{"formula": "YAl2N3", "sg": "Cmc21", "case": "interstitial Be", "xc": "the study of a defect (r2SCAN, against HSE06's band edges)", "E_f(defect) at EF = (EV + EC)/2 for the most favorable chemical potentials [eV]": 0.64, "formation energy of the interstitial with the Fermi level at midgap, referenced to the pure element [eV]": 0.51}
{"formula": "Ca16TiSn15O48", "sg": "P-1", "xc": "r2SCANh", "ρ [g/cm^3]": 5.51, "energy relative to the most stable decomposition products [meV/atom]": 2}
{"formula": "GeSiTe3", "sg": "P-31m", "case": "(0001) surface", "xc": "r2SCAN+rVV10", "WF [eV]": 5.10}
{"formula": "Cu24P8TeSe16S15", "sg": "P1", "xc": "r2SCANh", "calculated band gap with SOC [eV]": 1.52, "ρ [g/cm^3]": 4.98, "energy relative to the most stable decomposition products [meV/atom]": 23}